First-principles data

According to HISS, gold substituting for zinc in MgHfZn2 (space group Fm-3m, no. 225) (1 in 16) has an electronic density of states near the Fermi level (within about 0.4 eV) of 0.244 states/eV per atom.

According to SG4, arsenic substituting for cobalt in Co3Si (space group P6_3/mmc, no. 194) (1 in 18) has an electronic density of states near the Fermi level (within about 0.4 eV) of 1.242 states/eV per atom.

According to r²SCAN, indium substituting for zinc in ordered Ba0.5Sr0.5PdZn (space group P-3m1, no. 164) (1 in 8) has an electronic density of states near the Fermi level (within about 0.4 eV) of 0.420 states/eV per atom.

According to HSE06, the neutral tantalum vacancy in TaPd (space group P4/mmm, no. 123) (32-atom cell) has an electronic density of states near the Fermi level (within about 0.4 eV) of 0.635 states/eV per atom.